First-principles data

[r2SCAN meta-GGA] MoAl₂O₆ (space group P4₂/mnm): electron effective mass = 1.10 m0
[r2SCAN+U] Bi2CdCoO6 (space group P1): electron effective mass = 0.89 m0
[r2SCAN+rVV10] C₁₀H₄Cl₅NO₂S (space group P1̄): electron effective mass = 12.00 m0
[r2SCAN+rVV10] K2DyHoSe4 (space group P2/m): electron effective mass = 0.52 m0
[r2SCAN+rVV10] AgTlRbBr₆ (space group C2): electron effective mass = 5.30 m0
[r2SCAN+rVV10] BaMgSnS4 (space group Fdd2): electron effective mass = 0.76 m0
[r2SCAN+rVV10] MgFrP (space group P4/nmm): electron effective mass = 0.32 m0
[r2SCAN meta-GGA] ZnHo₂S₄ (space group Pnma): electron effective mass = 0.66 m0
[r2SCAN+U] CaFe2O2(AsO4)2 (space group C2/m): electron effective mass = 7.90 m0
[r2SCAN meta-GGA] RhCeTe (space group F4̄3m): electron effective mass = 0.83 m0
[r2SCAN meta-GGA] CuNa₃H₄ (space group Pmn2₁): electron effective mass = 0.71 m0
[r2SCAN meta-GGA] M-type GdTaO4 (space group C2/c): electron effective mass = 2.00 m0